According to PBEsol+D3, InB3N4 in P-43m (ε_biax = +1.5% in the (001) plane) has a hole mass (harmonic mean over directions) of 1.037 m_e.
According to GGA-PBE, wurtzite ZnSe in P6_3mc (at 0.5 GPa) has a hole mass (harmonic mean over directions) of 0.263 m_e. When ZnSe (F-43m) at ambient pressure is measured, the hole mass is 0.6 m_e (density-of-states).
According to GGA-PBE, BAlPSb in P3m1 has a hole mass (harmonic mean over directions) of 0.264 m_e.
According to TASK, NaCl-type BaSe (under uniaxial strain of -1.5% in the [110] direction) has a hole mass (harmonic mean over directions) of 0.615 m_e.